We ran HSE12 on RbYLuF7 [Amm2] and found that its calculated lowest direct band-gap energy E_dir is 9.356 eV. When Mg2 S3 Te2 Zn3 [R3m, #160] (+1% uniaxial strain along [1-100]) is calculated with PET-OMat-S (machine-learned potential), the lowest zone-centre optic mode frequency (negative when imaginary) is 24.34 cm⁻¹.